Calculated properties

We ran PBE on K2TlIn (No. 216) (uniaxial [110] strain of -2.4%) and found that its average volume per atom is 34 Å³ per atom.